| compound | space group | theory | remark | ΔE_f [eV/atom] |
|---|---|---|---|---|
| Li₂BaNb₂O₇ | I4/mmm | SevenNet-0 (machine-learned potential) | - | -2.6 |
| Cd2Zn2Se3Te | C2 | PET-OMAD-S (machine-learned potential) | - | -0.5 |
| BiNS₂F₆ | Cmmm | DFT (LDA) | doubtful: it relaxed to a cell whose proportions differ from the given one's by over 8% | -1.4 |
| Pb₂Hg₂SnSe₅ | R3m | DFT-PBEsol | - | -0.3 |